Computed values

compound, system, functional, remark, result
gaseous AlH2(OH), name: dihydrido(hydroxo)aluminium, binary-encounter-Bethe (BEB) theory on G0W0 levels//ωB97X-D3(BJ), this method missed its lab check, peak total electron-impact ionisation cross-section 5.71 Å²
gaseous Ru(CO)3(NH3), name: amminetricarbonylruthenium, binary-encounter-Bethe (BEB) theory on G0W0 levels//ωB97X-D3(BJ), not checked against measurements, peak total electron-impact ionisation cross-section 19.9 Å²; electron impact energy at maximum σ_ion 82 eV